First-principles data

With DFT-r2SCAN, we obtain for the (010) surface of RbO2F2 (space group C2/m) (6.6 Å film) (remark: doubtful: the cells may differ in a second way, such as a distortion that only some of them made, so their differences needn't come from the stated change) a work function of 5.98 eV.
Calculations on the (001) surface of Rh2Pd13 (space group P-1) (7.6 Å film) with HISS yield a work function of 4.54 eV.
Calculations on the (010) surface of La3NTeSe (space group P21/m) (8.4 Å film) with r²SCAN+SOC yield a work function of 2.81 eV.
With HISS, we obtain for a thin (100)-oriented layer of Rh3Sn4 (thickness ~12 Å, Co replacing the outermost Rh atoms) (remark: doubtful) a work function of 4.07 eV.